crystal, space group, system, theory, remark, result
hexagonal Ni2Mo3O8, P6_3mc, "Si on the O site (next to 2 Mo and 2 Ni), 1 out of 16", DFT-LDA, "doubtful: the moment doesn't fit the electron count, so bands are partly filled on this k-mesh", calculated gap between filled and empty levels 0.000 eV
Cd3ZnS2Se2, Cmm2, "Sb substituting for Se, 1 in 8", HSE06 hybrid DFT, -, calculated gap between filled and empty levels 0.773 eV; net spin moment of the cell 1 μB; largest spin moment on one atom 0.278 μB
monoclinic Mg2Zn5O7, C2/m, "Ag on the Zn site (site 1 of 3), 1 out of 15", HSE06 hybrid DFT, -, calculated gap between filled and empty levels 1.720 eV; net spin moment of the cell 1 μB; largest spin moment on one atom 0.489 μB
orthorhombic In3AlAs3Sb, Pmm2, -, BEEF-vdW, -, calculated gap between filled and empty levels 0.037 eV
wurtzite CdS, P6_3mc, "Te on the Cd site, 1 out of 24", r2SCAN+D3(BJ)-ATM, -, calculated gap between filled and empty levels 0.803 eV
monoclinic CdGePAs, Cc, "S on the P site, 1 out of 8", AM05, -, calculated gap between filled and empty levels 0.000 eV
monoclinic Pb6S2SeTe3, C2/m, "neutral Pb-on-S antisite defect, 36-atom simulation cell", r2SCAN meta-GGA, -, calculated gap between filled and empty levels 0.000 eV
orthorhombic Ca2VN3, Cmc2_1, "neutral N vacancy (5-fold site), 36-atom simulation cell", HSE06 hybrid DFT, -, calculated gap between filled and empty levels 1.661 eV; net spin moment of the cell 1 μB; largest spin moment on one atom 0.822 μB
monoclinic In4GaAs3Sb2, Cm, "neutral In vacancy (site 1 of 4), 30-atom simulation cell", HSE06 hybrid DFT, -, calculated gap between filled and empty levels 0.000 eV
orthorhombic BaIn2S2Se2, Cccm, "As on the S site, 1 out of 8", r2SCAN meta-GGA, -, calculated gap between filled and empty levels 0.814 eV
rhombohedral Ga7AlAs7Sb, R3m, -, WC, -, calculated gap between filled and empty levels 0.000 eV
Ag2CdSnTe4, I-42m, "Sb substituting for Te, 1 in 16", BLYP, -, calculated gap between filled and empty levels 0.000 eV
trigonal CsAgSnCl6, P312, "neutral Cl vacancy, 27-atom simulation cell", revM11, -, calculated gap between filled and empty levels 5.928 eV; net spin moment of the cell 1 μB; largest spin moment on one atom 0.320 μB
tetragonal In6AlSb7, I-4m2, -, optPBE-vdW, -, calculated gap between filled and empty levels 0.000 eV
LaPd6In, P4/mmm, "Sn substituting for In, 1 in 4", r2SCAN meta-GGA, -, calculated gap between filled and empty levels 0.000 eV
CdHg7Te8, Cm, "Sb substituting for Te (site 3 of 8), 1 in 24", GGA-PBEsol, -, calculated gap between filled and empty levels 0.000 eV
rhombohedral In2GaAs3, R3, "Al on the Ga site (site 1 of 2), 1 out of 4", DFT-LDA, -, calculated gap between filled and empty levels 0.000 eV
tetragonal CdHg2Te3, I-4m2, -, GGA-PBEsol, -, calculated gap between filled and empty levels 0.000 eV
ordered Hf0.75Ti0.25Se2, -, "neutral Hf vacancy (site 2 of 2) in a sheet, 36-atom simulation cell", GGA-PBEsol, -, calculated gap between filled and empty levels 0.000 eV
monoclinic Sn2Ge3Si7, Pm, "C on the Ge site (site 2 of 3), 1 out of 6", rSCAN, -, calculated gap between filled and empty levels 0.185 eV
monoclinic Pb5HgTe6, C2/m, -, HSE06 hybrid DFT, -, calculated gap between filled and empty levels 0.000 eV
rhombohedral Sb2Te3, R-3m, "Si on the Te site (3-fold site), 16.7% Si doping", HSE06 hybrid DFT, -, calculated gap between filled and empty levels 0.000 eV
alpha-As2Te3, C2/m, "W substituting for As (6-fold site), 1 in 12", DFT-LDA, "doubtful: the moment doesn't fit the electron count, so bands are partly filled on this k-mesh", calculated gap between filled and empty levels 0.000 eV
orthorhombic CaCu3O4, Cmmm, -, DFT-LDA, -, calculated gap between filled and empty levels 0.000 eV
MgGeNb2O8, Cm, "Mo substituting for Nb (site 2 of 2), 1 in 8", r2SCANh, -, calculated gap between filled and empty levels 2.260 eV; net spin moment of the cell 1 μB; largest spin moment on one atom 0.494 μB
monoclinic ordered NbAs0.25P0.75, Pm, -, vdW-DF2, -, calculated gap between filled and empty levels 0.000 eV
β-MgMoO4, C2/m, "Ta on the Mo site (site 2 of 2), 1 out of 4", DD-RSH-CAM, -, calculated gap between filled and empty levels 3.563 eV; net spin moment of the cell 1 μB; largest spin moment on one atom 0.540 μB
MnSb2Te4, P-1, "Cr substituting for Mn (site 2 of 2), 1 in 4", r2SCAN meta-GGA, not the ground state, calculated gap between filled and empty levels 0.000 eV
orthorhombic ScAuO3, Cmmm, "neutral Sc vacancy, 30-atom simulation cell", DD-r2SCANH, -, calculated gap between filled and empty levels 0.986 eV; net spin moment of the cell 3 μB; largest spin moment on one atom 0.700 μB
orthorhombic Cd2Zn3S2Se3, Imm2, "Sb on the Zn site (next to 2 S and 2 Se), 1 out of 9", M06-2X, -, calculated gap between filled and empty levels 2.411 eV; net spin moment of the cell 1 μB; largest spin moment on one atom 0.559 μB
Zn-kapellasite (H6Cu3ZnO6Cl2), -, "Fe on the Cu site, 1 out of 6", HSE06 hybrid DFT, -, calculated gap between filled and empty levels 1.534 eV; net spin moment of the cell 9 μB; largest spin moment on one atom 3.678 μB
Rb2Sr4Bi2O9F, Cm, far pair, TPSSh, -, calculated gap between filled and empty levels 1.284 eV